compound & symmetry & system & method & remark & result \\
\hline
CH$_{2}$OH* → CHOH* + H* step on the (001) face of Al/Cu-terminated η2-CuAl, indexed with b < c < a & - & - & optB88-vdW//rev-vdW-DF2 & not checked against measurements & energy change of the surface reaction, each species adsorbed on its own 0.74 eV \\
single Ni atom adsorbed on the Pt(111) surface at a biaxial tensile strain of 1.5% & - & - & RPBE & the same calculation in r2SCAN+rVV10 missed its lab check on metal adatoms; the program warned about an electronic state & adsorption energy relative to the free atom (negative = bound) -3.452 eV \\
gas-phase dissociation TiPh(OMe)3⁻ → Ti(OMe)3⁻ + Ph & - & - & ωB97M-V//ωB97X-D3(BJ) & not checked against measurements & dissociation energy at 0 K 3.50 eV \\
the gas-phase protolysis Sn(CH3)3F + HF → Sn(CH3)2F2 + CH4 & - & - & transition-state theory with Eckart tunneling on CCSD(T)//ωB97X-D3(BJ) & the same calculation in ωB97M-V missed its lab check on rates; its basis overbinds saddles with such heavy atoms, so the barrier is probably too low & base-10 logarithm of the limiting high-pressure rate constant k$_{∞}$ in cm³ molecule⁻¹ s⁻¹ at 100 °C -24.6; base-10 logarithm of the limiting high-pressure rate constant k$_{∞}$ in cm³ molecule⁻¹ s⁻¹ at 200 °C -22.2; base-10 logarithm of the limiting high-pressure rate constant k$_{∞}$ in cm³ molecule⁻¹ s⁻¹ at 300 °C -20.6; base-10 logarithm of the limiting high-pressure rate constant k$_{∞}$ in cm³ molecule⁻¹ s⁻¹ at 400 °C -19.4 \\
monoclinic HfO2 & P21/c & Ba on Hf's site next to interstitial Cu, charge -3, atom: Cu with 3 O at 1.94 to 2.47 Å and 4 Hf at 2.57 to 2.78 Å, part of the defect & DFT-r2SCAN & - & ground-state q$_{Bader}$(Cu) -0.07 e \\
amorphous Ga-Zn oxide (Ga:Zn = 1:2) & - & Zn atom (with a share of the trapped electrons; neighbours O at 1.90, 1.99 and 2.29 Å; nearest metal Zn at 2.40 Å; 1.69 Å from the defect) at an O vacancy (charge 0; the missing O was bonded to 1 Ga and 3 Zn; nearest metals Zn at 1.7 Å, Zn at 1.8 Å, Zn at 1.9 Å, Ga at 3.0 Å and Zn at 3.2 Å) & HSE06 on r²SCAN geometries & such values missed their lab check; a learned potential made the glass; includes a lasting rearrangement of the glass & C_Q (e²qQ/h) of ⁶⁷Zn 31.3 MHz; EFG asymmetry parameter η 0.54 \\
hydroxylated hexagonal La$_{2}$O$_{3}$(0001) surface at a coverage of 10.0 OH nm⁻² & - & Cl atom (bonded to Hf; accepting an H bond from O) of intact adsorbed HfCl4, surface concentration Γ = 0.83 nm⁻² & r²SCAN ΔSCF on r²SCAN+rVV10 geometries & not checked against measurements; one of several forms of this termination; the surface is metastable, as it has a lower form; a bond of the surface opens & initial-state contribution to the Cl 2p3/2 core-level shift relative to Cl bonded to Hf in gas-phase HfCl$_{4}$ -2.79 eV \\
aluminum and gadolinium co-doped monoclinic HfO$_{2}$ (P21/c) on 6.25% and 6.25% of cation sites respectively, with 3.12% of O sites vacant for charge compensation & - & 0 GPa, Hf$_{28}$Al$_{2}$Gd$_{2}$O$_{62}$ quasirandom supercell, single configuration & r²SCAN+rVV10 & - & average dynamical charge of Al, Born (transverse) 3.38 e; average dynamical charge of Hf, Born (transverse) 5.05 e; average dynamical charge of Gd, Born (transverse) 3.97 e; average dynamical charge of O, Born (transverse) -2.52 e \\
amorphous oxide of In and Ga in the atomic ratio 3:1 & - & O atom (bonded to 3 In; to 4 In without the defect; 2.66 Å from the defect) at an O vacancy holding one H (charge -1; as H on metal; the missing O was bonded to 3 In and 1 Ga; nearest metals In at 1.9 Å, In at 2.0 Å, Ga at 2.1 Å, In at 2.7 Å and Ga at 3.7 Å) & DFT-r2SCAN & such values missed their lab check; a learned potential made the glass; it may ionize in a larger cell; metals trap two of the electrons, and in HSE06 such forms are almost never as stable as charge +1 & oxygen-17 quadrupolar coupling C_Q 6.74 MHz; EFG asymmetry parameter η 0.30 \\
the reactant complex of the gas-phase insertion Ta(CH3)3Cl2 + GeH2 → Ta(GeH2CH3)(CH3)2Cl2 & - & singlet & r²SCAN-D4//ωB97X-D3(BJ) & not checked against measurements & H − H(separated reactants) at 298 K -96.8 kJ mol⁻¹ \\
MoO2Cl2 adsorbed on hydroxylated monoclinic ZrO2(-111), with 2.3 terminal OH, 2.3 bridging OH and 2.3 H2O per nm² & - & coverage 0.75 per nm², intact & r²SCAN+rVV10 & a bond of the surface opens & d$_{min}$(Mo_ads-O_surf) 2.00 Å; d$_{min}$(O_ads-Zr_surf) 2.23 Å; shortest H-bond distance r(H···Cl), surface O-H donor 2.04 Å; largest adsorption-induced change in Mo-Cl bond length 0.324 Å; largest adsorption-induced change in Mo-O bond length 0.089 Å \\
CuAu-ordered GaAlAs$_{2}$ & - & manganese at the aluminum position, ordered phase of the alloy & DFT-HSE06 & may be too deep; less sure for a partly filled d or f shell; this method missed its lab check & (0/−1) level relative to the valence band maximum 0.33 eV; (0/−1) level's depth below the conduction band minimum 1.51 eV \\
ScAl$_{7}$N$_{8}$ & Cm, #8 & bismuth at the aluminum position, ordered-alloy cell, site 2a, N coordination number 4, mean interatomic distance to these N atoms 1.91 Å & DFT-HSE06 & - & free-to-bound emission linewidth at room temperature (electron capture in charge state +1) 0.56 eV \\
the gas-phase reaction HfCpCl3 + Si(OH)(OSiH3)3 → Hf(OH)Cl3 + Si(OSiH3)3(cyclo[CHCHCHCHCH]) & - & second reactant: a molecular model of a lone silanol; surface modeled: silica & PBE0-D3(BJ)//ωB97X-D3(BJ) & not checked against measurements & enthalpy of reaction at 298 K 107.5 kJ mol⁻¹ \\
dried amorphous SiO2, with strained, exposed Si and 1.4 free OH per nm² & - & O atom (bonded to C and Si, and to Si of the surface) of intact adsorbed Si(OEt)4, coverage 0.69 per nm² & PBEsol ΔSCF on r²SCAN+rVV10 geometries & not checked against measurements; one small patch, and a learned potential made the glass; the surface is metastable, as it has a lower form; at best metastable, as a reacted form is lower & O 1s CLS (ref. O bonded to C and Si in Si(OEt)4 gas) 2.20 eV \\
molybdenite (molybdenum disulfide) & P6$_{3}$/mmc, #194 & defect pair of oxygen at the sulfur position and nitrogen at the sulfur position, 2H polytype, lattice parameters from experiment, C3v defect in the -1 charge state & RPBE & - & average distance between the defect N atom and 3 neighboring Mo atoms 2.030 Å; average distance between the defect O atom and 3 neighboring Mo atoms 2.094 Å \\